Simulation summary

compound  symmetry  case  theory  remark  result
AsCuS  Pmn21, orthorhombic  in the unit cell of NiAsS  DFT-PBEsol  -  ρ(300 K) 38.0 micro-ohm cm
CuPt-ordered InAlP2  R3m  -  hybrid DFT (HSE06)  -  volume per atom 22.9 Å^3/atom
CsRbSF6  P3m1  -  DFT (r2SCAN)  -  volume per atom 17.2 Å^3/atom
FMgO4PSr  C2/c, monoclinic  -  DFT (r2SCAN)  -  electron band mass 0.46 mₑ
AgInSiSe4  I-4  -  r2SCAN+SOC  -  volume per atom 26.1 Å^3/atom
Ag4AuSn  C2/m, monoclinic  -  r2SCAN+rVV10  -  density of states within about 0.2 eV of the Fermi energy 0.259 states/eV per atom
Cu2Se2Sr  I4/mmm, tetragonal  -  DFT-PBEsol  -  Hill-averaged shear modulus G_H 23.57 GPa; Young's modulus (Voigt–Reuss–Hill average) 63.62 GPa; elastic stiffness coefficient c11 131.4 GPa; elastic stiffness coefficient c12 28.29 GPa; elastic stiffness coefficient c13 49.11 GPa
Be2HgSSe2  Cmc21, orthorhombic  -  PET-MAD-S 1.6 (machine-learned potential)  -  volume per atom 19.5 Å^3/atom
Hf3Ni2Ta  Fmm2, orthorhombic  -  hybrid DFT (HSE06)  -  calculated band gap 0.00 eV
CuNV3  Pm-3m, cubic  -  DFT-PBEsol  -  volume per atom 11.4 Å^3/atom
AuIrO2  P63/mmc, hexagonal  -  MACE-MPA-0 (machine-learned potential)  -  bulk modulus B 120 GPa
C5Ge3Ti2  P3m1, trigonal  -  DFT (r2SCAN)  -  wavenumber of the lowest-lying optical phonon at the Brillouin zone centre (negative if imaginary) 90.79 cm-1; direction-averaged lattice contribution to the thermal conductivity at room temperature 90.28 W/m-K; lattice contribution to the thermal conductivity normal to the c axis at room temperature 113.3 W/m-K; average lattice thermal conductivity of the isotopically pure crystal at room temperature 144.9 W/m-K
BaO3Sr2  Immm, orthorhombic  -  DFT (r2SCAN)  doubtful  hole eff. mass (directional harmonic avg.) 1.392 mₑ
PdSnZr  F-43m, cubic  -1% (111) biaxial strain  evGW@r2SCAN  -  calculated band gap 0.81 eV
delafossite O2PdRh  -  -3% uniaxial deformation along [11-20]  AM05  -  volume per atom 11.7 Å^3/atom
In2SSnTe4  P1, triclinic  -  DFT-PBEsol  -  mean nearest-neighbour (NN) distance of tellurium for a coordination number of 2 2.812 angstrom
CdPbSe4Sn2  C2/m, monoclinic  -  DFT-PBEsol  -  Debye temperature from elastic wave velocities 206.7 K
Pd5InSb  P4/mmm  -  DFT-PBEsol  -  density of states within about 0.2 eV of the Fermi energy 0.192 states/eV per atom; Hill-averaged shear modulus G_H 54.05 GPa; Young's modulus (Voigt–Reuss–Hill average) 145.7 GPa; elastic stiffness coefficient c11 204.2 GPa; elastic stiffness coefficient c12 128.4 GPa; elastic stiffness coefficient c13 142.3 GPa
LaLi4Rh2  I4/mmm, tetragonal  -  hybrid DFT (HSE06)  -  wavenumber of the lowest-lying optical phonon at the Brillouin zone centre (negative if imaginary) -50.77 cm-1
Ca2CuPd  Fm-3m, cubic  -  PET-OMat-S (machine-learned potential)  -  wavenumber of the lowest-lying optical phonon at the Brillouin zone centre (negative if imaginary) 62.64 cm-1
FInO3Sr2  P4/nmm, tetragonal  in the unit cell of Ba2InO3F  SevenNet-0 (machine-learned potential)  without LO-TO splitting  highest phonon wavenumber at q = 0 (without LO–TO splitting) 533 cm-1
AlCuZr  P63/mmc, hexagonal  -  DFT (LDA)  without LO-TO splitting  highest phonon wavenumber at q = 0 (without LO–TO splitting) 365 cm-1
Bi2O2Se  I4/mmm  +2% biaxial strain in the (100) plane  HISS  -  calculated minimum direct band gap 2.292 eV; energy difference ΔE with respect to the unstrained lattice 7.103 meV atom⁻¹; average in-plane normal stress (+ tensile, − compressive) 3.067 GPa
Z-phase CrNTa  P4/nmm, tetragonal  +1% (100) biaxial strain  DFT (r2SCAN)  -  c-axis length 7.450 angstrom; mass density 12.23 g/cm^3; avg. NN distance r_NN 2.114 angstrom; shortest bond length from N to its first coordination sphere 2.095 angstrom; distance from nitrogen to the furthest atom in its first coordination sphere 2.346 angstrom; strain perpendicular to the (100) plane -0.646 %
BeCd3Te4  P-43m, cubic  -  hybrid DFT (HSE06)  -  volume per atom 31.6 Å^3/atom
AlAsO4  I41/amd  -  DFT-PBEsol  -  calculated minimum direct band gap 2.807 eV
Cs2PtCl2Br2  Pmm2  -3% biaxial strain in the (001) plane  DFT-PBEsol  -  static dielectric constant ε_0 5.1
PbSSeZn  P3m1, trigonal  -  DFT (r2SCAN)  -  formation energy per atom -0.72 eV per atom
C3Ge2Sn5  I-4m2, tetragonal  -  hybrid DFT (HSE06)  -  density of states within about 0.2 eV of the Fermi energy 0.055 states/eV per atom
FeCo4Ge3  P4/mmm  -  HSE12s  doubtful  volume per atom 14.4 Å^3/atom
ordered Ga0.5Al0.5As  P2/m, monoclinic  -  PET-OMAD-S (machine-learned potential)  -  formation energy per atom -0.18 eV per atom
TeO3  R-3c  +3% uniaxial strain along [0001]  DFT (r2SCAN)  -  calculated minimum direct band gap 1.739 eV